Calculated properties

Within r²SCAN-D4/SMD//B3LYP-D4, the combined attack of H3PO4 and H3O⁺ on a Si(OSiH3)(OH)2-OSiH3 cluster representing SiO2 with Si–O bond rupture in aqueous medium (3 more waters included explicitly, 1 mol dm⁻³ etchant with its components already associated, proceeds associatively) (remark: this method missed its lab check; the change with temperature is unreliable) is found to have a log10(k_Eyring/s⁻¹) per bond at 80 °C with 1 mol/L pre-associated etchant of 1.7 and a log10(k_Eyring/s⁻¹) per bond at 160 °C with 1 mol/L pre-associated etchant of 1.8.
the aqueous cleavage of the B-O bond of [B(OH)2(OOH)-OH]⁻ by H2O2 (keeping its O-O bond) (explicit solvation by 3 extra waters, 1 molar etchant, dissociative channel) was studied in PBE0-D3(BJ)/SMD//B3LYP-D4 (remark: this method missed its lab check; the change with temperature is unreliable), where its log10 k (Eyring, per bond, k in s⁻¹, 80 °C, 1 M etchant) equals 2.5.
the wet-etch step in which aqueous HF breaks the Ge-O bond of GeH2(GeH3)-OH (a cluster representing germanium) (with 3 extra explicit water molecules and 1 M etchant, via an associative route) was studied in PBE0-D3(BJ)/SMD//B3LYP-D4 (remark: this method missed its lab check; the change with temperature is unreliable), where its log10 k (Eyring, per bond, k in s⁻¹, 80 °C, 1 M etchant) equals 1.9.
Within ωB97M-V/C-PCM//B3LYP-D4, the aqueous cleavage of the Si-O bond of Si(OPO(OH)2)(OSiH3)2-OSiH3 (a cluster model of SiO2) by HF (with 3 extra explicit water molecules and 1 M etchant, via an associative route) (remark: this method missed its lab check; the change with temperature is unreliable) is found to have a log10 k (Eyring, per bond, k in s⁻¹, 80 °C, 1 M etchant) of 5.6.
the F⁻-assisted Si–O hydrolysis step in the aqueous etching of SiO2 (modeled by the Si(OSiH3)2(OH)-OSiH3 cluster) (with 3 extra explicit water molecules and 1 M etchant, via an associative route) was studied in ωB97M-V/C-PCM//B3LYP-D4 (remark: this method missed its lab check; the change with temperature is unreliable), where its log10 k (Eyring, per bond, k in s⁻¹, 80 °C, 1 M etchant) equals 1.5.
Within DLPNO-CCSD(T)/CBS//B3LYP-D4 plus ωB97M-V/SMD solvation, the aqueous cleavage of the Si-F bond of SiH(SiH3)2-F (a cluster model of silicon after a halogen's etch) by water (helped by HF) (3 further explicit waters, etchant at 1 mol/L, direct path with no adduct) (remark: this method missed its lab check; the change with temperature is unreliable) is found to have a log10 k (Eyring, per bond, k in s⁻¹, 80 °C, 1 M etchant) of -1.5.
the reaction in which H2O2 keeps its own O–O bond while splitting the Al–O bond of Al(OH)2(H2O)–OSi(OH)3 (a cluster model of aluminum silicate) in water (plus 3 explicit H2O, etchant conc. 1 M, route beginning with attachment of the incoming group to the metal) was studied in r²SCAN-D4/SMD//B3LYP-D4 (remark: this method missed its lab check; the change with temperature is unreliable; the metal has fewer neighbors than in many solids, so may react far more easily than its film; the metal may hold too few waters; ωB97M-V's barriers on metals are below measured ones; forms with a further bridge, which can be much lower, were left out), where its log10 k (Eyring, per bond, k in s⁻¹, 80 °C, 1 M etchant) equals 4.0.
Within PBE0-D3(BJ)/SMD//B3LYP-D4, the aqueous cleavage of the Si-O bond of Si(CH=CH2)(OH)2-OSiH3 (a cluster model of a low-k film or a silane's monolayer) by water (associative mechanism, in pure water, 3 extra water molecules treated explicitly) (remark: this method missed its lab check; the change with temperature is unreliable) is found to have a log10 of the Eyring rate constant per bond (s⁻¹) in pure water at 80 °C of -2.7 and a log10 of the Eyring rate constant per bond (s⁻¹) in pure water at 160 °C of -1.6.
the aqueous cleavage of the Si-O bond of Si(OH)3-OAs(OH)2 (a cluster model of arsenic-doped oxide) by water (associative mechanism, in pure water, 3 extra water molecules treated explicitly) was studied in ωB97M-V/C-PCM//B3LYP-D4 (remark: this method missed its lab check; the change with temperature is unreliable), where its log10 of the Eyring rate constant per bond (s⁻¹) in pure water at 80 °C equals -1.4 and its log10 of the Eyring rate constant per bond (s⁻¹) in pure water at 160 °C equals -0.5.
Within PBE0-D3(BJ)/SMD//B3LYP-D4, the SiF-NH + HF/H3O⁺ reaction (aq, Si–N cleavage, corner site of the Si4(NH)6 cage model of silicon nitride, other corners bearing H) (3 more waters included explicitly, 1 mol dm⁻³ etchant with its components already associated, proceeds associatively) (remark: this method missed its lab check; the change with temperature is unreliable; ωB97M-V's Si-N barriers are far below those from measured etch rates) is found to have a log10(k_Eyring/s⁻¹) per bond at 80 °C with 1 mol/L pre-associated etchant of 10.4.
the aqueous cleavage of the B-O bond of B(OH)2-OSi(OH)3 (a cluster model of borosilicate glass) by HF with HCl (3 more waters included explicitly, 1 mol dm⁻³ etchant with its components already associated, proceeds associatively) was studied in r²SCAN-D4/SMD//B3LYP-D4 (remark: this method missed its lab check; the change with temperature is unreliable), where its log10(k_Eyring/s⁻¹) per bond at 80 °C with 1 mol/L pre-associated etchant equals 6.7.
Within ωB97M-V/C-PCM//B3LYP-D4, the aqueous cleavage of the Si-O bond of Si(OSiH3)(OH)2-OSiH3 (a cluster model of SiO2) by H2SO4 (3 further explicit waters, etchant at 1 mol/L, its parts already together, associative path) (remark: this method missed its lab check; the change with temperature is unreliable) is found to have a log10(k_Eyring/s⁻¹) per bond at 80 °C with 1 mol/L pre-associated etchant of 0.1 and a log10(k_Eyring/s⁻¹) per bond at 160 °C with 1 mol/L pre-associated etchant of 0.3.
Within LC-ωPBE-D3(BJ)/SMD//B3LYP-D4, HF-induced splitting of Si(OSiH3)F2-OSiH3 (SiO2 model cluster) at its Si–O bond under aqueous conditions (1 further explicit water, etchant at 1 mol/L, associative path) (remark: this method missed its lab check; the change with temperature is unreliable) is found to have a log10 k (Eyring, per bond, k in s⁻¹, 80 °C, 1 M etchant) of 3.6.
Within PBE0-D3(BJ)/SMD//B3LYP-D4, H3PO4-mediated Si–N bond breaking with H3O⁺ participation in the Si(NHSiH3)2(OH)-NHSiH3 cluster model of SiN_x in aqueous media (3 more waters included explicitly, 1 mol dm⁻³ etchant with its components already associated, proceeds associatively) (remark: this method missed its lab check; the change with temperature is unreliable; ωB97M-V's Si-N barriers are far below those from measured etch rates) is found to have a log10(k_Eyring/s⁻¹) per bond at 80 °C with 1 mol/L pre-associated etchant of 5.8 and a log10(k_Eyring/s⁻¹) per bond at 160 °C with 1 mol/L pre-associated etchant of 5.2.
Within PBE0-D3(BJ)/SMD//B3LYP-D4, aqueous-phase Si–N bond breaking by HF in silicon nitride modeled by the Si(OH)3-N(SiH3)2 cluster (with 3 extra explicit water molecules and 1 M etchant, via an associative route) (remark: this method missed its lab check; the change with temperature is unreliable; ωB97M-V's Si-N barriers are far below those from measured etch rates) is found to have a log10 k (Eyring, per bond, k in s⁻¹, 80 °C, 1 M etchant) of 1.8.
Within r²SCAN-D4/SMD//B3LYP-D4, the aqueous Si(NH2)(OH)2-OSiH3 + H3PO4 reaction (Si–O cleavage, silicon oxynitride cluster model) (with 3 extra explicit water molecules and 1 M etchant, via an associative route) (remark: this method missed its lab check; the change with temperature is unreliable; probably overstates the barrier, as another protonated group would leave first) is found to have a log10 k (Eyring, per bond, k in s⁻¹, 80 °C, 1 M etchant) of 3.2 and a log10 k (Eyring, per bond, k in s⁻¹, 160 °C, 1 M etchant) of 5.0.
the aqueous oxidation of the Si-Si bond of Si(SiH3)2(OH)-SiH3 (a cluster model of silicon) by peracetic acid with HF (1 mol dm⁻³ preassociated etchant, 3 further water molecules treated explicitly, oxidation in more than one elementary step) was studied in ωB97M-V/C-PCM//B3LYP-D4 (remark: this method missed its lab check; the change with temperature is unreliable), where its log10(k_Eyring/s⁻¹) per bond at 80 °C with 1 mol/L pre-associated etchant equals -3.8.
Ga–P bond oxidation in Ga(OH)2(H2O)-PH2 (GaP cluster model) by aqueous H2O2 (microsolvated by 3 additional H2O, c(etchant) = 1 mol/L, oxidation in multiple steps) was studied in DLPNO-CCSD(T)/CBS//B3LYP-D4 plus ωB97M-V/SMD solvation (remark: this method missed its lab check; the change with temperature is unreliable; the metal has fewer neighbors than in many solids, so may react far more easily than its film; the metal may hold too few waters; ωB97M-V's barriers on metals are below measured ones), where its log10 k (Eyring, per bond, k in s⁻¹, 80 °C, 1 M etchant) equals -3.3.
Within LC-ωPBE-D3(BJ)/SMD//B3LYP-D4, H2O2-mediated oxidation of the Si–Si bond of Si(GeH3)(SiH3)(OH)-SiH3 (a molecular model of SiGe) in water (microsolvated by 3 additional H2O, c(etchant) = 1 mol/L, oxidation in multiple steps) (remark: this method missed its lab check; the change with temperature is unreliable) is found to have a log10 k (Eyring, per bond, k in s⁻¹, 80 °C, 1 M etchant) of -7.6.
the aqueous reaction of HF2⁻ with the borosilicate glass model cluster SiF3-OB(OH)3⁻ to break the Si-O bond (with 3 extra explicit water molecules and 1 M etchant, via an associative route) was studied in ωB97M-V/C-PCM//B3LYP-D4 (remark: this method missed its lab check; the change with temperature is unreliable; continuum solvation is poor at so high a charge), where its log10 k (Eyring, per bond, k in s⁻¹, 80 °C, 1 M etchant) equals 5.7.
Within PBE0-D3(BJ)/SMD//B3LYP-D4, the aqueous cleavage of the Si-Si bond of Si(SiH3)2(OH)-SiH3 (a cluster model of silicon) by HF with H3O⁺ (3 further explicit waters, etchant at 1 mol/L, its parts already together, associative path) (remark: this method missed its lab check; the change with temperature is unreliable) is found to have a log10(k_Eyring/s⁻¹) per bond at 80 °C with 1 mol/L pre-associated etchant of -7.3.
Within ωB97M-V/C-PCM//B3LYP-D4, Si–Ge bond oxidation by peracetic acid in water (SiH2(OH)–Ge(GeH3)3 cluster model of SiGe) (microsolvated by 3 additional H2O, c(etchant) = 1 mol/L, oxidation in multiple steps) (remark: this method missed its lab check; the change with temperature is unreliable; ωB97M-V's barriers for Ge and SiGe are far above those from measured etch rates) is found to have a log10 k (Eyring, per bond, k in s⁻¹, 80 °C, 1 M etchant) of -2.4.
the wet-etch step in which liquid water breaks the Si-C bond of Si(OH)3-CH2CH2SiH3 (cluster model for SiC or SiCO) (direct pathway with no adduct intermediate, in pure water, 3 extra water molecules treated explicitly) was studied in r²SCAN-D4/SMD//B3LYP-D4 (remark: this method missed its lab check; the change with temperature is unreliable), where its log10 of the Eyring rate constant per bond (s⁻¹) in pure water at 80 °C equals -15.5 and its log10 of the Eyring rate constant per bond (s⁻¹) in pure water at 160 °C equals -12.0.
HF-mediated Si–N bond breaking with H3O⁺ participation in the Si(NH2)F2-NH2 cluster model of SiN_x in aqueous media (3 more waters included explicitly, 1 mol dm⁻³ etchant with its components already associated, proceeds associatively) was studied in LC-ωPBE-D3(BJ)/SMD//B3LYP-D4 (remark: this method missed its lab check; the change with temperature is unreliable; ωB97M-V's Si-N barriers are far below those from measured etch rates), where its log10(k_Eyring/s⁻¹) per bond at 80 °C with 1 mol/L pre-associated etchant equals 0.8.
Within r²SCAN-D4/SMD//B3LYP-D4, the aqueous cleavage of the Si-F bond of Si(OSiH3)(OH)2-F (a cluster model of fluorinated SiO2) by acid hydrolysis with H3O⁺ (3 further explicit waters, etchant at 1 mol/L, associative path) (remark: this method missed its lab check; the change with temperature is unreliable; probably too high, as the hydronium must stay beside the bond) is found to have a log10 k (Eyring, per bond, k in s⁻¹, 80 °C, 1 M etchant) of -2.6 and a log10 k (Eyring, per bond, k in s⁻¹, 160 °C, 1 M etchant) of -1.7.
Within LC-ωPBE-D3(BJ)/SMD//B3LYP-D4, the breaking of the Si–H bond in SiF3-H by aqueous HF2⁻ (with 3 extra explicit water molecules and 1 M etchant, via an associative route) (remark: this method missed its lab check; the change with temperature is unreliable; rough, as its top isn't a saddle) is found to have a log10 k (Eyring, per bond, k in s⁻¹, 80 °C, 1 M etchant) of 6.8.
the aqueous cleavage of the Ge-N bond of Ge(OH)3-NHGe(OH)3 (a cluster model of the oxidised surface of a nitride of Ge) by water (3 further explicit waters, in pure water, associative path) was studied in PBE0-D3(BJ)/SMD//B3LYP-D4 (remark: this method missed its lab check; the change with temperature is unreliable), where its log10 of the Eyring rate constant per bond (s⁻¹) in pure water at 80 °C equals 3.1 and its log10 of the Eyring rate constant per bond (s⁻¹) in pure water at 160 °C equals 3.1.
Within LC-ωPBE-D3(BJ)/SMD//B3LYP-D4, the aqueous cleavage of the Ge-Si bond of GeH(GeH3)2-SiH3 (a cluster model of SiGe) by water (3 further explicit waters, in pure water, direct path with no adduct) (remark: this method missed its lab check; the change with temperature is unreliable; ωB97M-V's barriers for Ge and SiGe are far above those from measured etch rates) is found to have a log10 of the Eyring rate constant per bond (s⁻¹) in pure water at 80 °C of -20.2 and a log10 of the Eyring rate constant per bond (s⁻¹) in pure water at 160 °C of -15.4.
the aqueous cleavage of the In-N bond of [In(OH)3-NH2]⁻ (a cluster model of InN in an alkali) by HF with H3O⁺ (via initial addition of the incoming ligand to the metal, 1 M etchant as a preformed complex, 3 added explicit waters) was studied in PBE0-D3(BJ)/SMD//B3LYP-D4 (remark: this method missed its lab check; the change with temperature is unreliable; the metal has fewer neighbors than in many solids, so may react far more easily than its film; the metal may hold too few waters; ωB97M-V's barriers on metals are below measured ones), where its log10(k_Eyring/s⁻¹) per bond at 80 °C with 1 mol/L pre-associated etchant equals 6.1.
Within PBE0-D3(BJ)/SMD//B3LYP-D4, the aqueous-phase reaction of H2O with SiH2(OH)-Si(SiH3)3 (Si cluster model) that breaks the Si-Si bond (direct pathway with no adduct intermediate, in pure water, 3 extra water molecules treated explicitly) (remark: this method missed its lab check; the change with temperature is unreliable) is found to have a log10 of the Eyring rate constant per bond (s⁻¹) in pure water at 80 °C of 0.8 and a log10 of the Eyring rate constant per bond (s⁻¹) in pure water at 160 °C of 1.8.
Within LC-ωPBE-D3(BJ)/SMD//B3LYP-D4, the aqueous cleavage of the Zr-N bond of Zr(OH)3-NHZr(OH)3 (a cluster model of the oxidised surface of a nitride of Zr) by HF2⁻ (3 further explicit waters, etchant at 1 mol/L, a path on which the metal first binds the new group) (remark: this method missed its lab check; the change with temperature is unreliable; rough, as its top isn't a saddle; the metal has fewer neighbors than in many solids, so may react far more easily than its film; the metal may hold too few waters; ωB97M-V's barriers on metals are below measured ones; forms with a further bridge, which can be much lower, were left out) is found to have a log10 k (Eyring, per bond, k in s⁻¹, 80 °C, 1 M etchant) of 2.6.
Within ωB97M-V/C-PCM//B3LYP-D4, hydrolytic cleavage of the silicon–nitrogen bond of the SiCN model compound Si(NH2)3-N(CH3)2 facilitated by aqueous H3PO4 (with 3 extra explicit water molecules and 1 M etchant, via an associative route) (remark: this method missed its lab check; the change with temperature is unreliable; probably overstates the barrier, as another protonated group would leave first; ωB97M-V's Si-N barriers are far below those from measured etch rates) is found to have a log10 k (Eyring, per bond, k in s⁻¹, 80 °C, 1 M etchant) of 2.2 and a log10 k (Eyring, per bond, k in s⁻¹, 160 °C, 1 M etchant) of 4.4.